InGaZnO₄ (amorphous, low density, 5.53 g/cm³), O atom (bonded to 2 In and 2 Zn at 1.89 to 2.19 Å), defect-free, quenched sample 4 by r2SCAN (remark: such values missed their lab check; a learned potential made the glass) => NQCC C_Q for ¹⁷O -1.58 MHz, asymmetry parameter of the nuclear quadrupole interaction 0.64